Computed values

H at an interstitial site in low-density amorphous InGaZnO₄, ρ = 5.24 g cm⁻³, number of atoms: 168, sample index: 5 | HISS + transition-state theory with r²SCAN prefactors (remark: a learned potential made the glass; the activation energy is too high, to judge by measurements) | Arrhenius Ea of defect diffusivity D, charge +1, 100–400 °C: 1.34 eV | common logarithm of the pre-exponential diffusion constant D₀ in cm² s⁻¹, charge state +1, 100 to 400 °C: -0.8
interstitial H in the Rh(100) subsurface, H in its lowest-energy position at depths up to 2.15 Å, 1.7 atoms nm⁻² | rev-vdW-DF2 | largest atomic displacement in the host lattice: 0.09 angstrom | energy penalty for host lattice deformation: 0.11 eV
orthorhombic TaPd₂ [No. 71] | DFT (r2SCAN) (remark: not checked against measurements) | Sharvin conductance per unit area through the (001) plane: 0.496 ×10¹⁵ S/m² | Sharvin conductance per unit area through the (100) plane: 0.921 ×10¹⁵ S/m² | Sharvin conductance per unit area through the (010) plane: 0.892 ×10¹⁵ S/m² | Sharvin conductance per unit area through the (110) plane: 0.905 ×10¹⁵ S/m² | Sharvin conductance per unit area through the (101) plane: 0.906 ×10¹⁵ S/m² | Sharvin conductance per unit area through the (011) plane: 0.839 ×10¹⁵ S/m²
unsupported 6-cation-layer HfO₂ (001) slab cleaved from the monoclinic P21/c phase, 2 substitutional (NH)_O per 26 Å² of each surface | HSE06 on r²SCAN+rVV10 geometries (remark: this method missed its lab check; sensitive to the arrangement of H; the k-mesh can miss a band edge) | IE from the bulk valence band edge (two-face mean): 6.46 eV
bare α-Al2O3(0001), recoil ejection of Al from the surface, kick along the outward normal to the Al atom, which has 3 Al-O bonds to the surface and is outermost, 1.37 nm² cell at 0 K, one trajectory after a recoil of 16.96 eV | r²SCAN molecular dynamics | local magnetic moment in the atomic spheres of the Al at 51.98 fs: 0.00 μ_B | local magnetic moment in the atomic spheres of the Al at 63.35 fs: 0.01 μ_B
proton-transfer transition state of the gas-phase ligand exchange TiBr₄ + (CH₃)₂NNH₂ → Ti(CH₃N(CH₃)NH)Br₃ + HBr, along the singlet reaction coordinate | ωB97X-D3(BJ) | magnitude of ν_imag: 82 1/cm | overall charge on the first reactant's atoms by Hirshfeld (stockholder) partitioning: -0.42 e
pristine molybdenum (110) substrate, C atom (bonded to 2 H, C and Si) of intact adsorbed Si(nPr)Cl3, 0.89 nm⁻² coverage | RPBE ΔSCF on r²SCAN+rVV10 geometries (remark: not checked against measurements; at best metastable, as a reacted form is lower) | core-level C 1s binding-energy shift (relative to C bonded to 2 H, C and Si in gaseous Si(nPr)Cl3, after adding the adsorbate-free surface's work function): -1.27 eV
gas-phase dissociative electron attachment e⁻ + Sn(SiMe3)Cl3 → SnCl3 + SiMe3⁻ | PBE0-D3(BJ)//ωB97X-D3(BJ) (remark: not checked against measurements) | thermodynamic threshold energy at 0 K: 2.33 eV
silicon (111) surface terminated with one CH₃ group per outermost atom, band of the rock of CH3 bonded to Si (18 modes per cell), simulation cell of 1.2 nm² | DFT (PBEsol) (remark: not checked against measurements; rough, from few k-points) | infrared band strength per cell, summed over the two in-plane axes: 3500 km/mol
H2S adsorbed on GaAs(100)-(2×2), ending in As-S pairs, molecularly adsorbed at 0.78 per nm² | RPBE-D3//r²SCAN+rVV10 (remark: not checked against measurements) | electronic adsorption energy ΔE_ads, exothermic negative: -0.37 eV
interstitial H near the interface of SiO2 on Si0.5Ge0.5(001) strained to Si, 2.1 Å into the Si0.5Ge0.5 from interface 1, bonded to 2 Si at charge +1, bonded to 1 Si at charge -1, Fermi level at the VBM of Si0.5Ge0.5, against H2 molecules | HISS (remark: one site in one model; includes a wider rearrangement of the stack; not checked against measurements) | ΔEf, charge state 0: 1.41 eV
α-cristobalite SiO₂(101) with 4.9 Q³ silanols/nm², O atom (in Cl3H2HfO3Zr; bonded to H and Hf; accepting an H bond from O) of the adsorbed product of the step Hf-O-H* + ZrCl4 → Hf-O-ZrCl3* + HCl (earlier: HfCl4 binds at O-H and loses Cl as HCl, then H2O replaces the grafted group's Cl with OH, releasing HCl (three times)), 0.61 nm⁻² coverage | HSE06 ΔSCF on r²SCAN+rVV10 geometries (remark: its lab check passed, but had no case like this; the product may have lower forms) | binding energy Eb of the oxygen 1s level with respect to the vacuum level of the surface without adsorbates (calibrated to one measured line): 538.18 eV | XPS chemical shift of O 1s from the substrate component: 0.23 eV
gaseous Sc(NH2)⁺, doublet, cation of: amidoscandium | ωB97X-D3(BJ) | zero-point vibrational energy: 0.644 eV
[CoCl₃(OH)(H₂O)₂]- (solvent: water), singlet with an octahedral ligand arrangement | ωB97M-V/SMD//B3LYP-D4 with no outer waters (remark: a closed shell was kept, though an open one is lower) | intrinsic atomic orbital (IAO) charge of the Co atom: 1.28 e | mean IAO charge of the coordinated chlorine atoms: -0.65 e | mean IAO fragment charge per aquo ligand: 0.14 e | intrinsic atomic orbital (IAO) charge of the hydroxo ligand: -0.61 e | highest IAO charge on any H atom: 0.431 e
otherwise H-covered Si(001)-2×1, reaction Si2H6(g) → SiH3* + SiH3* (dissociative adsorption; SiH3 goes to the P atom and SiH3 to the Si atom) at the two atoms of one dimer (bare Si and bare P), 2.36 nm² cell | rev-vdW-DF2//r²SCAN+rVV10 (remark: r2SCAN+rVV10 missed its lab check on barriers) | barrier height referenced to the adsorbed state: 0.51 eV | ETS − E(separated reactants): 0.09 eV | activation energy of the reverse reaction: 0.99 eV | overall energy barrier (largest rise from any state to a later one): 0.51 eV
C substituting for Si at the coincidence interface of tetragonal MoSi2(110) with Si-terminated 3C-SiC(111), solute replacing Si, d = 0.5 Å from the interface plane, solute density 1/0.71 nm⁻², coincidence cell 4:9, twist 0.1°, ε(SiC) = -2%, -2.3% | DFT (r2SCAN) (remark: not checked against measurements; an idealized interface, with no sites tried inside the SiC; it has split into two defects; the solute relaxes over 1 Å off that site) | E_seg relative to a substitutional site in bulk MoSi₂ (negative if bound): -2.05 eV
β-Si3N4(0001) with 6.0 NH2 and 6.0 NH per nm², Hf atom (in C9H24HfN3; bonded to 3 N, and to 2 N of the surface) of the adsorbed product of the step N-H* + Hf(NEtMe)4 → N-Hf(NEtMe)3* + HNEtMe, coverage 0.67 per nm² | r²SCAN+rVV10 (remark: the product may have lower forms) | smallest bond length d(Hf–N): 2.06 angstrom | maximum bond distance r_max(Hf–N): 2.12 angstrom | shortest Hf(adsorbate)–N(surface) bond length: 2.11 angstrom | maximum Hf–N bond distance to the substrate: 2.64 angstrom | height z (z = 0 at the top heavy atom of the adsorbate-free surface): 1.6 angstrom
indium-doped wurtzite AlN (33.3% of cation sites), (0001) film, in-plane biaxial strain +2%, a single quasi-random Al₃₂In₁₆N₄₈ configuration | r²SCAN+rVV10 (remark: this method missed its lab check) | electromechanical coupling coefficient k_t²: 9.1 %
Cl-terminated Ge(110), reaction P(SiH3)3(g) + Cl* → P(SiH3)2* + SiH3Cl(g) (exchange with a surface group; the two bonds swap partners) at a surface Ge atom, surface supercell of 1.36 nm² | HSE06-D3(BJ)//r²SCAN+rVV10 (remark: not checked against measurements; includes the strain of a crowded layer) | barrier height referenced to the adsorbed state: 2.25 eV | ETS − E(separated reactants): 1.78 eV | reverse activation energy from the adsorbed products: 0.18 eV
gaseous Ti(O)H⁺, cation of: hydridooxotitanium | ωB97M-V//ωB97X-D3(BJ) | ground state multiplicity M: 1
SiO2 on Si(001), Si atom (bonded to 5 O at 1.65 to 1.81 Å; 1.8 Å from the defect's centre; 3.6 Å into the amorphous SiO2 from the interface) at an O dangling bond (backed by one Si) (charge -1; 4.0 Å into the amorphous SiO2 from the interface) in a stack | HSE06 ΔSCF (remark: atoms' shifts narrowly missed their lab check; one small model of the interface; the frozen core made Si's shifts 12% too large in test molecules; includes this model's interface dipole) | BE(Si 2p) − mean BE(Si 2p inside defect-free Si): 3.00 eV
gas-phase EI fragmentation HfCl₂(OH) + e⁻ → [HfCl(OH)]⁺ + Cl + 2e⁻ | ωB97M-V//ωB97X-D3(BJ) (remark: not checked against measurements) | thermodynamic threshold energy at 0 K: 12.22 eV
CH₃OH* → CH₂OH* + H* on Ir(111) precovered with 13.6 F/nm², A = 1.03 nm² | harmonic transition-state theory on r²SCAN+rVV10//rev-vdW-DF2 (remark: the same calculation in rev-vdW-DF2 missed its lab check on clean surfaces' barriers) | log10 k_fwd (s⁻¹) at 200 °C: 7.2 | log10 k_fwd (s⁻¹) at 300 °C: 8.1 | log10 k_fwd (s⁻¹) at 400 °C: 8.7 | log10 of the reverse reaction rate per site in s⁻¹ at unit coverages and 300 °C: 7.6
wurtzite AlN doped with Be on 6.25% of cation sites and charge-compensated by vacancies on 2.08% of the N sites, stress-free, Al₄₅Be₃N₄₇ SQS supercell, one configuration, monodomain | DFT (LDA) (remark: not checked against measurements) | stiffness matrix element C11: 370 GPa | stiffness matrix element C12: 137 GPa | stiffness matrix element C13: 110 GPa | stiffness matrix element C33: 343 GPa | stiffness matrix element C44: 109 GPa